DFT results

At the PET-OMat-S (machine-learned potential) level, ZrSrSi2 [Amm2] (+1% equibiaxial strain in (001)) shows a strain energy per atom of 2.019 meV per atom and an average of the two in-plane principal stresses (tension taken as positive) of 1.356 GPa.
At the PET-OMat-S (machine-learned potential) level, Al2InN3 [Cmc2_1] (under biaxial strain of +2% in the (001) plane, other dimensions fixed) shows a strain energy per atom of 12.23 meV per atom and an average of the two in-plane principal stresses (tension taken as positive) of 7.680 GPa.
At the PET-MAD-S 1.6 (machine-learned potential) level, SnAu6Ge [Pmm2] (-1.6% equibiaxial strain in (001)) (remark: doubtful: it relaxed to a cell whose proportions differ from the given one's by over 8%) shows a strain energy per atom of 2.546 meV per atom and an average of the two in-plane principal stresses (tension taken as positive) of -1.477 GPa.
According to EAM (force field), WTa [Cmmm] (+3% [100] uniaxial strain) has a strain energy per atom of 10.07 meV per atom and a uniaxial stress (tension positive) of 6.273 GPa.
At the PBEsol level, rock-salt LiCl [Fm-3m] (+1.5% biaxial strain in the (110) plane) shows a strain energy per atom of 1.421 meV per atom and an average of the two in-plane principal stresses (tension taken as positive) of 1.085 GPa.
At the MACE-MPA-0 (machine-learned potential) level, AlInPSb [Pmm2] (shear strain of +3% between the [010] and [100] directions) shows a strain energy per atom of 1.282 meV per atom and a shear stress σs of 0.499 GPa.
According to PBEsol, In2CTe [R3m] (-1% equibiaxial strain in (0001)) has a strain energy per atom of 2.604 meV per atom and an average of the two in-plane principal stresses (tension taken as positive) of -1.493 GPa.
According to PBE, Al2YLaO6 [R32] (-0.5% equibiaxial strain in (0001)) has a strain energy per atom of 0.860 meV per atom and an average of the two in-plane principal stresses (tension taken as positive) of -2.251 GPa.